Simulation summary

Formula  Space group  Functional  Result
monoclinic Sc6NiGa3 intermetallic  No. 11  r²SCAN  gallium 4p occupation number per atom 2.6; gallium 4p band centre (filled states only, Fermi level at zero) -2.19 eV
tetragonal barium strontium titanium oxide BaSrTi2O6  No. 107  r²SCAN  barium 5p occupation number per atom 5.9; DOS-weighted average of E − E_VBM over occupied Ba 5p states -10.04 eV; titanium 3d occupation number per atom 2.0; DOS-weighted average of E − E_VBM over occupied Ti 3d states -3.20 eV; oxygen 2p occupation number per atom 5.1; DOS-weighted average of E − E_VBM over occupied O 2p states -2.22 eV
hexagonal LaAgIn intermetallic  No. 189  r²SCAN  lanthanum 5d occupation number per atom 2.2; lanthanum 5d band centre (filled states only, Fermi level at zero) -1.97 eV; lanthanum 4f occupation number per atom 0.1; lanthanum 4f band centre (filled states only, Fermi level at zero) -1.46 eV; silver 4d occupation number per atom 9.7; silver 4d band centre (filled states only, Fermi level at zero) -5.32 eV
VCuSb  I4/mmm  r²SCAN  antimony 5p occupation number per atom 3.8; antimony 5p band centre (filled states only, Fermi level at zero) -3.66 eV
tetragonal BaAu2ZnAl intermetallic  No. 119  r²SCAN  aluminum 3p occupation number per atom 2.7; aluminum 3p band centre (filled states only, Fermi level at zero) -3.04 eV
orthorhombic silver bismuth nickel telluride AgBiNiTe3  No. 62  r²SCAN+rVV10  nickel 3d occupation number per atom 8.9; nickel 3d band centre (filled states only, Fermi level at zero) -2.28 eV; tellurium 5s occupation number per atom 1.9; tellurium 5s band centre (filled states only, Fermi level at zero) -11.70 eV; tellurium 5p occupation number per atom 4.3; tellurium 5p band centre (filled states only, Fermi level at zero) -3.37 eV
tetragonal La2PdGa10 intermetallic  No. 139  r²SCAN  lanthanum 5d occupation number per atom 2.1; lanthanum 5d band centre (filled states only, Fermi level at zero) -2.85 eV; lanthanum 4f occupation number per atom 0.2; lanthanum 4f band centre (filled states only, Fermi level at zero) -1.45 eV; palladium 4d occupation number per atom 9.2; palladium 4d band centre (filled states only, Fermi level at zero) -4.07 eV
Li2InBr3  P-4m2  r²SCAN+rVV10  indium 5s occupation number per atom 1.9; DOS-weighted average of E − E_VBM over occupied In 5s states -2.16 eV; indium 5p occupation number per atom 0.8; bromine 4p occupation number per atom 5.6; DOS-weighted average of E − E_VBM over occupied Br 4p states -1.98 eV
triclinic potassium indium oxide K3InO3  No. 2  r²SCAN  oxygen 2p occupation number per atom 5.1; DOS-weighted average of E − E_VBM over occupied O 2p states -0.73 eV
cubic La4Pd12Cu intermetallic  No. 229  r²SCAN  lanthanum 5d occupation number per atom 2.1; lanthanum 5d band centre (filled states only, Fermi level at zero) -3.07 eV; lanthanum 4f occupation number per atom 0.2; lanthanum 4f band centre (filled states only, Fermi level at zero) -2.57 eV; palladium 4d occupation number per atom 9.3; palladium 4d band centre (filled states only, Fermi level at zero) -2.93 eV
hexagonal Ta2V3Sn intermetallic  No. 194  r²SCAN  tantalum 5d occupation number per atom 4.0; tantalum 5d band centre (filled states only, Fermi level at zero) -1.78 eV; vanadium 3d occupation number per atom 4.0; vanadium 3d band centre (filled states only, Fermi level at zero) -1.44 eV; tin 5s occupation number per atom 1.3; tin 5s band centre (filled states only, Fermi level at zero) -8.70 eV
Ta6NbW3  P21/m  r²SCAN  tantalum 5d occupation number per atom 4.0; tantalum 5d band centre (filled states only, Fermi level at zero) -1.95 eV; niobium 4d occupation number per atom 4.3; niobium 4d band centre (filled states only, Fermi level at zero) -1.73 eV; tungsten 5d occupation number per atom 5.0; tungsten 5d band centre (filled states only, Fermi level at zero) -2.02 eV